1. CH3CH2OH adsorbed on Ru(0001) precovered with 1.9 (Cp) per nm², 1.59 nm² cell: optB88-vdW//rev-vdW-DF2 (remark: the same calculation in rev-vdW-DF2 missed its lab check on clean surfaces) adsorption energy, with more negative values meaning stronger binding -0.75 eV
2. benzotriazole adsorbed on amorphous Si3N4 with 4.3 NH2 and 4.3 NH per nm², coverage 0.86 per nm², intact: ωB97M-V//r2SCAN+rVV10 (remark: not checked against measurements; one small patch, and a learned potential made the glass; the surface is metastable, as it has a lower form) E$_{ad}$ (negative values indicate attraction to the surface) -1.12 eV
3. AlCl3 on NH2/H-terminated Si(100)-(2×1), one of each per dimer, with the NH2 groups all on one side of the dimer row, not dissociated, surface concentration 0.85E14 cm-2: r2SCAN+rVV10 (remark: not checked against measurements; counts from the monomer, though the vapour can be largely dimers) E$_{ad}$ (negative values indicate attraction to the surface) -2.11 eV
4. ZnEt2 adsorbed on bare β-Ga2O3(010), 0.73 intact molecules per nm²: r2SCAN+rVV10 (remark: not checked against measurements; the surface is metastable, as it has a lower form; at best metastable, as a reacted form is lower in r2SCAN+rVV10) E$_{ad}$ (negative values indicate attraction to the surface) -2.46 eV
5. EtOH adsorbed on α-cristobalite SiO2(101) with 4.9 single silanols per nm², 0.61 intact molecules per nm²: CCSD(T)-corrected RPA+rSE//r2SCAN+rVV10 (remark: this method missed its lab check) E$_{ad}$ (negative values indicate attraction to the surface) -0.81 eV
6. NF$_3$/hydroxylated anatase TiO$_2$(001), terminal OH density 4.7 nm⁻², 0.78 intact molecules per nm²: r2SCAN+rVV10 (remark: not checked against measurements; the real surface's reconstruction is left out; at best metastable, as a reacted form is lower in r2SCAN+rVV10) E$_{ad}$ (negative values indicate attraction to the surface) -0.28 eV
7. CpH adsorbed on Si-terminated CoSi2(111): RPBE//rev-vdW-DF2 (remark: the same calculation in rev-vdW-DF2 missed its lab check) adsorption energy, with more negative values meaning stronger binding 0.15 eV, E$_f$ (vs. CH$_4$(g), H$_2$(g)) 6.65 eV
8. enolic acetylacetone (acacH) on clean Mo(110), 0.89 intact molecules per nm²: vdW-DF2 (remark: the same calculation in r2SCAN+rVV10 missed its lab check) E$_{ad}$ (negative values indicate attraction to the surface) -1.44 eV
9. CH$_3$NCH$_2$ on the Al/Sc-terminated (111) surface of Al$_3$Sc: r2SCAN+rVV10//rev-vdW-DF2 (remark: the same calculation in rev-vdW-DF2 missed its lab check) adsorption energy, with more negative values meaning stronger binding -2.21 eV, formation energy referenced to gas-phase CH$_4$, NH$_3$ and H$_2$ 1.28 eV
10. CF$_4$ on clean Si$_{0.5}$Ge$_{0.5}$(100)-p(2×2) with buckled dimers, 0.82 intact molecules per nm²: ωB97M-V//r2SCAN+rVV10 (remark: the same calculation in r2SCAN+rVV10 missed its lab check; one random arrangement of the alloy) E$_{ad}$ (negative values indicate attraction to the surface) -0.25 eV
11. atomic Cl adsorbed on Ge(100)-(2×1), with one OH and one H on each dimer, and every OH on the same side of the row, coverage 0.78 per nm²: r2SCAN+rVV10 (remark: not checked against measurements; a self-trapped state could be lower; the gap nearly closes, so it's sensitive to the cell and method) E$_{ad}$ (negative values indicate attraction to the surface) -2.07 eV, adsorption energy E$_{ads}$, with ½ E(Cl$_2$) as the adsorbate reference -0.76 eV
12. Al(NMe2)3 adsorbed on fluorinated monoclinic HfO2(-111), with 18.3 F per nm², 0.76 intact molecules per nm²: RPBE-D3//r2SCAN+rVV10 (remark: not checked against measurements; counts from the monomer, though the vapour can be largely dimers; the surface is metastable, as it has a lower form; a bond of the surface opens) E$_{ad}$ (negative values indicate attraction to the surface) -1.36 eV
13. SiH3(NEt2) adsorbed on amorphous Al2O3 with 7.2 OH per nm², 0.90 intact molecules per nm²: RPBE-D3//r2SCAN+rVV10 (remark: not checked against measurements; one small patch, and a learned potential made the glass; the surface is metastable, as it has a lower form) E$_{ad}$ (negative values indicate attraction to the surface) -1.13 eV
14. InMe3 adsorbed on fluorinated bixbyite Y2O3(111), with 3.1 bridging F per nm², coverage 0.52 per nm², intact: RPBE-D3//r2SCAN+rVV10 (remark: not checked against measurements) E$_{ad}$ (negative values indicate attraction to the surface) -1.30 eV
15. CO adsorbed on Ir(111): optB88-vdW//rev-vdW-DF2 (remark: the same calculation in rev-vdW-DF2 missed its lab check) adsorption energy, with more negative values meaning stronger binding -2.13 eV, formation energy referenced to gas-phase CH$_4$, H$_2$O and H$_2$ 0.50 eV
16. HfCp(NMe2)3 adsorbed on a free monolayer of MoS2, with one top S in 16 missing, 0.72 intact molecules per nm²: HSE06-D3//r2SCAN+rVV10 (remark: not checked against measurements; the gap nearly closes, so it's sensitive to the cell and method) E$_{ad}$ (negative values indicate attraction to the surface) -1.19 eV
17. CH$_3$OH on the Al/Rh-terminated (110) surface of RhAl: rev-vdW-DF2 (remark: this method missed its lab check) adsorption energy, with more negative values meaning stronger binding -0.70 eV, formation energy referenced to gas-phase CH$_4$, H$_2$O and H$_2$ 0.47 eV
18. SiF$_4$ on the Co/Si-terminated (100) surface of CoSi: rev-vdW-DF2 (remark: this method missed its lab check) adsorption energy, with more negative values meaning stronger binding -0.23 eV, formation energy referenced to gas-phase HF, SiH$_4$ and H$_2$ -5.38 eV
19. HfCl$_4$/c-TaN(100), clean surface, distorted, 0.65 intact molecules per nm²: RPA@PBEsol//r2SCAN+rVV10 (remark: not checked against measurements; the thin slab distorts; the surface is metastable, as it has a lower form) E$_{ad}$ (negative values indicate attraction to the surface) -3.85 eV
20. EtI adsorbed on bare W(110), coverage 0.88 per nm², intact: rev-vdW-DF2 (remark: the same calculation in r2SCAN+rVV10 missed its lab check; at best metastable, as a reacted form is lower in r2SCAN+rVV10) E$_{ad}$ (negative values indicate attraction to the surface) -1.35 eV
21. AlMeCl2 adsorbed on hydroxylated monoclinic ZrO2(-111), with 4.5 bridging OH per nm², 0.75 intact molecules per nm²: HSE06-D3//r2SCAN+rVV10 (remark: not checked against measurements; counts from the monomer, though the vapour can be largely dimers; a bond of the surface opens) E$_{ad}$ (negative values indicate attraction to the surface) -3.65 eV
22. octafluorocyclobutane adsorbed on a free sheet of graphene, 0.77 intact molecules per nm²: rev-vdW-DF2//r2SCAN+rVV10 (remark: not checked against measurements) E$_{ad}$ (negative values indicate attraction to the surface) -0.28 eV
23. cyclo-CH$_2$CH$_2$CH$_2$CH$_2$CH$_2$ adsorbed on Rh(211): optB88-vdW//rev-vdW-DF2 (remark: the same calculation in rev-vdW-DF2 missed its lab check) adsorption energy, with more negative values meaning stronger binding -0.78 eV, E$_f$ (vs. CH$_4$(g), H$_2$(g)) 2.70 eV
24. ZrCl$_4$ adsorbate on non-crystalline InGaZnO$_4$ with an areal density of 6.9 OH groups per nm², 0.86 intact molecules per nm²: rev-vdW-DF2//r2SCAN+rVV10 (remark: not checked against measurements; one small patch, and a learned potential made the glass; the surface is metastable, as it has a lower form; a bond of the surface opens) E$_{ad}$ (negative values indicate attraction to the surface) -2.54 eV